PBEsol gives the (0001) surface of hexagonal-diamond Ge [P63/mmc] (13.2 Å film, hydrogen-capped) an electron affinity of 4.19 eV. B3LYP gives the (010) TaAlN2O surface [Cc] (6.1 Å thick film) an electron affinity of 3.26 eV. r²SCAN gives the (100) SnCdO3 surface [C2/m] (5.8 Å thick film) an electron affinity of 5.91 eV. HSE06 gives a neutral S vacancy in a sheet of WS2 (36-atom cell) an electron affinity of 4.25 eV. RPBE gives a sheet of rhombohedral Bi2Se3 [R-3m] (2 layers) an electron affinity of 4.93 eV. HSE06 predicts that the (010) surface of Ga2AlAs2Sb [Cm] (4.2 Å film) has an electron affinity of 3.41 eV. PBE gives the (10-11) surface of Y2TeO6 [R-3] (9.8 Å film) an electron affinity of 3.12 eV. LAK predicts that a Nb(Mo) center in a sheet of Mo2ZrO8 (dopant: Nb, 25%) (remark: doubtful) has an electron affinity of 7.52 eV. PBE predicts that a sheet of Al2Bi2Cu2S3Cl8 [P6_3/m] (layer count 2) has an electron affinity of 4.91 eV. PBE predicts that the (001) orthorhombic InLaO3 surface [Pnma] (11.5 Å thick film) has an electron affinity of 3.42 eV. optB88-vdW gives the (010) β-NaFeO2-type MgSiN2 surface (16.2 Å thick film) an electron affinity of 2.48 eV. r²SCAN predicts that the (010) surface of Al5PAs3Sb [Imm2] (4.1 Å film) has an electron affinity of 3.62 eV. PBE predicts that the (0001) phenacite-type Ge3N4 surface (4.6 Å thick film) has an electron affinity of 5.71 eV. PBEsol gives the (100) SiO2 surface [Pna2_1] (10.2 Å thick film) an electron affinity of 4.55 eV. Experiment gives SiO2 (phase not stated) an electron affinity of 0.9 eV. PBE+D3(BJ) gives the (001) surface of rock-salt ZnO [Fm-3m] (4.3 Å film) an electron affinity of 4.40 eV. When ZnO (wurtzite, P63mc) is measured, the electron affinity is 4.35 eV. HSE06@PBE predicts that the (110) surface of zinc-blende AlP [F-43m] (11.6 Å film) has an electron affinity of 4.26 eV.